Simulation summary

| Formula | Symmetry | Functional | Stiffness matrix element C44 [GPa] | ν_VRH | Aggregate compressional wave velocity VP [km/s] | S-wave velocity of the polycrystalline material [km/s] | Debye temperature derived from elastic moduli [K] |
|---|---|---|---|---|---|---|---|
| CF₂La₂ | P-3m1 | PET-MAD-S 1.6 (machine-learned potential) | 50.80 | 0.298 | 5.014 | 2.691 | 340.9 |
| Ge₅SSe₃Te | R3m | PET-OMAD-S (machine-learned potential) | 36.77 | 0.256 | 3.693 | 2.116 | 248.7 |
| Hf-Au-Ag compound HfAuAg₂ | I4/mmm | PET-OMat-S (machine-learned potential) | 61.06 | 0.382 | 3.565 | 1.558 | 198.8 |
| calcium rhodium nitride Ca₂RhN₂ | I4/mmm | SevenNet-l3i5 (machine-learned potential) | 38.42 | 0.263 | 5.571 | 3.159 | 414.0 |